Computed values

KVF4 (Pmmn) by r2SCAN -> highest spin moment of any atom 1.850 μ_B
Pd3Fe (C2/m) by WC -> electronic density of states near the Fermi level (within about 0.2 eV) 0.935 states/eV per atom, average v_F 3.297 10⁵ m/s, electron spin polarization in an energy window around E_F -59.99 %, highest spin moment of any atom 3.127 μ_B; vs measured: Pd3Fe (phase not stated): ordered moment 3 μB (for Fe)